Computed values

Cs2Te3 (Cmc2_1) / r2SCAN and r2SCAN+rVV10 (remark: signs depend on the cell's orientation) / r33 (electronic contribution): 35.0 pm/V / r51 (electronic contribution): 31.6 pm/V / r13 (electronic contribution): 24.6 pm/V / r42 (electronic contribution): 0.57 pm/V / r23 (electronic contribution): 1.14 pm/V
W2C (P-31m) / r2SCAN / vibrational free energy at 50 K: 58 meV/atom / vibrational free energy at 100 K: 55 meV/atom / vibrational free energy at 200 K: 40 meV/atom / vibrational free energy at 298 K: 16 meV/atom / vibrational free energy at 600 K: -93 meV/atom / vibrational free energy at 1000 K: -293 meV/atom
2H-SnS2, at 600 K / r2SCAN+rVV10 / lattice thermal conductivity (κl) along [100]: 7.5 W/(m K) / phonon thermal conductivity along b: 7.5 W/(m K) / κL along c: 1.1 W/(m K)
WCu2Se4 (I-42m) / r2SCAN and r2SCAN+rVV10 / highest polar LO phonon frequency: 308 cm⁻¹